Calculated properties

PET-OMat-S+D3(BJ) (machine-learned potential) run on ordered WS1.5Se0.5 (P-6m2, #187), 20% unlike-species pairs, P-6m2 ordering finished: energy relative to the ordered P3m1 structure = 0.264 meV per atom